First-principles data

- Al2N3Y in Cmc21, (110) surface, film thickness 5.0 Å: LDA E_vac − E_VBM 3.8 eV
- AlGaSb2 in Cm, (010) surface, film thickness 11.0 Å: LDA E_vac − E_VBM 4.8 eV
- Ti2N2O in Cmc21, (010) surface, 9.0 Å film: PBEsol E_vac − E_VBM 4.7 eV
- Ge4SSe3 in Pmc21, sheet, 2 layers: rev-vdW-DF2 (remark: doubtful) E_vac − E_VBM 4.9 eV
- GaInSe2 in P63mc, 2D form, layer count 1: HSE06@PBE (remark: doubtful) E_vac − E_VBM 6.5 eV
- O5Ta2 in Cmmm, (010) surface, film thickness 6.6 Å: r²SCAN E_vac − E_VBM 5.9 eV
- C2Ca-II in C2/c, (010) surface, film thickness 6.1 Å: PBE0@PBE E_vac − E_VBM 6.2 eV
- AlGaN2 in P3m1, (11-20) surface, film thickness 9.5 Å: HSE06@PBE E_vac − E_VBM 6.7 eV
- HfSiO4 in I41/amd, (110) surface, 9.4 Å film: LDA E_vac − E_VBM 8.1 eV
- CdHg2SeTe2 in P3m1, (11-20) surface, 9.2 Å film: r2SCAN+rVV10 E_vac − E_VBM 5.4 eV
- Mg3P2 in P-3m1, (11-20) surface, film thickness 6.2 Å: PBEsol E_vac − E_VBM 4.7 eV
- CdAs in Pbca, (001) surface, 12.2 Å film: PBE+D4 E_vac − E_VBM 4.4 eV
- B4N3P in Cm, (010) surface, film thickness 4.1 Å: MS2 E_vac − E_VBM 6.3 eV
- ClNZr in R-3m, 2D form, layer count 1: r2SCAN+D3(BJ) E_vac − E_VBM 6.9 eV
- HgTe2Zn in P3m1, (11-20) surface, film thickness 8.9 Å: RPBE+D3(BJ) E_vac − E_VBM 5.1 eV
- zinc-blende GeSi, (110) surface, hydrogen-terminated film, 3.9 Å thick: optB88-vdW E_vac − E_VBM 5.1 eV